Simulation summary

Task: estimate the DFT-PBEsol result for a (110) thin film of InZnPt (thickness ~11 Å, Al replacing the outermost In atoms).
Answer: average nearest-neighbor distance ⟨d<sub>NN</sub>⟩ 2.537 Å, geometric thickness (center to center of the outermost atoms) 8.361 Å and separation between a replacement atom and the closest atom in the rest of the thin film 2.420 Å

Task: estimate the DFT (r2SCAN) result for the (10-10) face of hexagonal Cu<sub>3</sub>Ir in No. 194 (9.0 Å thick).
Answer: average nearest-neighbor distance ⟨d<sub>NN</sub>⟩ 2.521 Å, geometric slab thickness excluding atomic radii 7.373 Å and smallest interatomic separation 2.501 Å

Task: estimate the DFT-PBEsol result for a (101) thin film of Sc<sub>2</sub>Y<sub>2</sub>La (slab thickness of about 12 Å, indexed in the ordered cell, Sc atoms nearest the surface replaced with Lu).
Answer: average nearest-neighbor distance ⟨d<sub>NN</sub>⟩ 3.178 Å, geometric thickness (center to center of the outermost atoms) 10.61 Å and separation between a replacement atom and the closest atom in the rest of the thin film 3.167 Å

Task: estimate the DFT-PBEsol result for a (100) thin film of GaCo<sub>3</sub> (thickness ~7 Å, In replacing the outermost Ga atoms).
Answer: average nearest-neighbor distance ⟨d<sub>NN</sub>⟩ 2.406 Å, geometric thickness (center to center of the outermost atoms) 6.389 Å and separation between a replacement atom and the closest atom in the rest of the thin film 2.669 Å

Task: estimate the DFT (r2SCAN) result for the (100) surface of Ti5MoCu2 in I4/mmm (11.1 Å film).
Answer: average nearest-neighbor distance ⟨d<sub>NN</sub>⟩ 2.616 Å, geometric slab thickness excluding atomic radii 9.123 Å and smallest interatomic separation 2.549 Å

Task: estimate the DFT (r2SCAN) result for the (110) face of tetragonal CuAg<sub>5</sub> in No. 123 (8.1 Å thick).
Answer: average nearest-neighbor distance ⟨d<sub>NN</sub>⟩ 2.739 Å, geometric slab thickness excluding atomic radii 6.184 Å and smallest interatomic separation 2.568 Å

Q: What does DFT-PBEsol give for the (0001) face of rhombohedral CoFe<sub>6</sub> in No. 166 (5.7 Å thick)?
A: The average nearest-neighbor distance ⟨d<sub>NN</sub>⟩ is 2.356 Å, the geometric slab thickness excluding atomic radii is 4.644 Å and the smallest interatomic separation is 2.322 Å.

Q: What does DFT (r2SCAN) give for the (010) face of triclinic Pt<sub>3</sub>La<sub>3</sub>Ge in No. 2 (10.9 Å thick)?
A: The average nearest-neighbor distance ⟨d<sub>NN</sub>⟩ is 2.810 Å, the geometric slab thickness excluding atomic radii is 8.864 Å and the smallest interatomic separation is 2.481 Å.

Q: What does hybrid DFT (HSE06) give for the (010) face of monoclinic GaZnAgTe<sub>3</sub> in No. 8 (8.7 Å thick)?
A: The average nearest-neighbor distance ⟨d<sub>NN</sub>⟩ is 2.618 Å, the geometric slab thickness excluding atomic radii is 7.290 Å and the smallest interatomic separation is 2.546 Å.

Task: estimate the DFT (r2SCAN) result for the (110) face of tetragonal CuRh in No. 141 (11.7 Å thick).
Answer: average nearest-neighbor distance ⟨d<sub>NN</sub>⟩ 2.554 Å, geometric slab thickness excluding atomic radii 10.42 Å and smallest interatomic separation 2.499 Å

Task: estimate the hybrid DFT (HSE06) result for the (11-20) surface of NaTl2CrCl6 in P-3m1 (6.9 Å film).
Answer: average nearest-neighbor distance ⟨d<sub>NN</sub>⟩ 2.543 Å, geometric slab thickness excluding atomic radii 6.493 Å and smallest interatomic separation 2.329 Å

Task: estimate the DFT (r2SCAN) result for the (100) face of monoclinic Nb<sub>2</sub>Se in No. 12 (6.9 Å thick).
Answer: average nearest-neighbor distance ⟨d<sub>NN</sub>⟩ 2.686 Å, geometric slab thickness excluding atomic radii 4.908 Å and smallest interatomic separation 2.634 Å